Simulation summary

[HSE06 fit to orders] Zn5Be4Fe3Si6O24 in P1, transition: Curie: mean-field Curie temperature from HSE06 energy mapping = 3 K, θ_CW (HSE06, fit to magnetic configurations) = -3 K